B20 PtAl (#198), vanadium replacing platinum, site fraction 1/16 by HISS => N(E) within ~0.4 eV of EF 0.119 states/eV per atom, degree of spin polarisation around EF 4.61 %, total magnetization of the cell 3.126 Bohr magnetons, highest spin moment of any atom 2.528 Bohr magnetons